Simulation summary

harmonic transition-state theory on optB88-vdW//rev-vdW-DF2 gives the reaction AlHF2* → AlHF* + F* on Ru(0001) (remark: the same calculation in rev-vdW-DF2 missed its lab check on barriers) a log10 of the forward rate constant in s⁻¹ (200 °C) of 2.4, a log10 of the forward rate constant in s⁻¹ (300 °C) of 4.3, a log10 of the forward rate constant in s⁻¹ (400 °C) of 5.6, a log10 of the backward rate constant in s⁻¹ (300 °C, per site at unit coverages) of 11.5 and a log10 of the reaction probability per collision from the gas (300 °C) of 0.0.